Crystal, Space group, Case, Functional, Remark, Result
Zn3Se2Te, "Imm2, no. 44", -, B3LYP, -, volume 26.1 Å³ per atom
Sr3Ca3CoCu2Al3, Cm, -, SevenNet-0 (machine-learned potential), -, transverse speed of sound in a polycrystal 1.654 km/s; elastic Debye temperature 176.3 K
SnCSi, Imm2, +1.2% biaxial strain in the (001) plane, CHGNet 0.3.0 (machine-learned potential), without LO-TO splitting, highest zone-center phonon 607 cm⁻¹
ordered Mo0.5W0.5, "Amm2, no. 38", -, HSE06, doubtful, density of states within about 0.2 eV of the Fermi level 0.415 states/eV per atom
Pb3HgS4, "P4/mmm, no. 123", -, HSE06, -, formation energy -0.41 eV per atom
CrC4, "Pnnm, no. 58", in the unit cell of CrB4, optB88-vdW, -, density of states within about 0.4 eV of the Fermi level 0.406 states/eV per atom
TiCu2Al, Fm-3m, +1.5% uniaxial strain along [110], AM05, -, "density of states within about 0.2 eV of the Fermi level 0.428 states/eV per atom; mean Fermi velocity 4.888 10⁵ m/s; energy relative to the unstrained cell 1.439 meV/atom; uniaxial stress, positive in tension 2.564 GPa"
ZrRu2Zn, P4/mmm, -, HSE12s, -, theoretical band gap 0.00 eV
Hf3Si2, "P4/mbm, no. 127", +1% equibiaxial strain in (001), HSE06, -, "density of states within about 0.2 eV of the Fermi level 0.511 states/eV per atom; energy relative to the unstrained cell 3.350 meV/atom; mean in-plane stress, positive in tension 2.769 GPa"
Au3ZnGa2, "P4/mmm, no. 123", -, HSE06, -, theoretical band gap 0.00 eV
3R-tungsten disulfide, "R3m, no. 160", -0.8% uniaxial deformation along [1-100], HSE06+D3, -, mean transverse strain 0.176 %
Ti2AuZn, "I4/mmm, no. 139", in the unit cell of Ti2PdZn, r2SCAN, -, resistivity from phonons at 300 K (in the basal plane) 20.97 μΩ cm; resistivity from phonons at 300 K (along c) 30.22 μΩ cm; electron-phonon coupling constant λ 0.728; electrons' mean free path at 300 K 3.686 nm
WZr3C4, "Amm2, no. 38", -, PBEsol, without LO-TO splitting, highest zone-center phonon 738 cm⁻¹
HfNbV2C4, "Cmmm, no. 65", -, HSE06, doubtful: it includes the strain energy of another functional's geometry, formation energy -0.57 eV per atom
AuIn5, "P4/mmm, no. 123", -, PBEsol, -, volume 23.7 Å³ per atom
Cd3SbClI2, Pm, -, rSCAN, doubtful: it includes the strain energy of another functional's geometry, formation energy -0.67 eV per atom